compound & system & functional & remark & result \\
\hline
amorphous InGaZnO4 & O atom (neighbours Ga at 1.95 Å (which has 4 O), Zn at 2.11 Å (4 O), Zn at 2.17 Å (5 O), In at 2.20 Å (5 O); 2.24 Å from the defect) at an O vacancy (charge +2; the missing O was bonded to 1 In, 1 Ga and 2 Zn; nearest metals Zn at 1.9 Å, Ga at 2.4 Å, Zn at 2.5 Å, In at 2.6 Å and Ga at 3.4 Å) & r2SCAN ΔSCF & not checked against measurements; a learned potential made the glass; includes a lasting rearrangement of the glass; without the cell's charged background, about 0.2 eV higher per unit of positive charge & O 1s binding energy relative to the average for oxygen in the defect-free film 0.64 eV \\
α-cristobalite SiO2(101) with 4.9 single silanols per nm² & O atom (in C2H8HfInO3; bonded to H, Hf and In) of the adsorbed product of the step Hf-O-H* + InMe3 → Hf-O-InMe2* + CH4 (earlier: HfCl4 binds at O-H and loses Cl as HCl, then H2O replaces the grafted group's Cl with OH, releasing HCl (three times)), coverage 0.61 per nm² & HSE06 ΔSCF on r2SCAN+rVV10 geometries & not checked against measurements; the product may have lower forms & O 1s BE shift from O with 2 bonded H neighbors in H$_2$O vapor -1.80 eV \\
amorphous oxide with a metal composition of In:Ga:Zn = 4:1:1 & O atom (neighbours In at 2.10 Å (which has 5 O), In at 2.15 Å (5 O), In at 2.18 Å (4 O); 2.34 Å from the defect) at an O vacancy holding one H (charge -1; as H on metal; the missing O was bonded to 2 In, 1 Ga and 1 Zn; nearest metals Zn at 1.8 Å, In at 1.8 Å, Zn at 2.5 Å, In at 2.7 Å and In at 3.5 Å) & r2SCAN ΔSCF & not checked against measurements; a learned potential made the glass; it may ionize in a larger cell; metals trap two of the electrons, and in HSE06 such forms are almost never as stable as charge +1; without the cell's charged background, about 0.2 eV higher per unit of positive charge & O 1s binding energy relative to the average for oxygen in the defect-free film -0.96 eV \\
a-In-Ga-O (cation ratio In:Ga = 1:1) & O atom (neighbours Ga at 1.83 Å (which has 4 O), Ga at 1.92 Å (4 O), In at 2.12 Å (5 O); 3.94 Å from the defect) at an O vacancy (charge +2; the missing O was bonded to 1 In and 2 Ga; nearest metals Ga at 1.7 Å, Ga at 1.8 Å, In at 2.1 Å, Ga at 3.0 Å and Ga at 3.2 Å) & HSE06 ΔSCF on r2SCAN geometries & not checked against measurements; a learned potential made the glass; without the cell's charged background, about 0.2 eV higher per unit of positive charge & O 1s binding energy relative to the average for oxygen in the defect-free film 0.55 eV \\
SiO$_2$ film on the Si(110) substrate in model 2 & O atom (bonded to 2 Si at 1.63 Å with an angle of 135°; 4.3 Å into the amorphous SiO2 from the interface) in a stack & r2SCAN ΔSCF on HSE06 geometries & atoms' shifts narrowly missed their lab check; one small model of the interface & oxygen 1s binding energy minus its average over the interior of the amorphous SiO$_2$ layer 0.19 eV \\